Calculated properties

Formula; Space group; Method; Wavenumber of the lowest-lying optical phonon at the Brillouin zone centre (negative if imaginary) [1/cm]
In3KAs2Se2; P-4m2; DFT-PBEsol; 25.17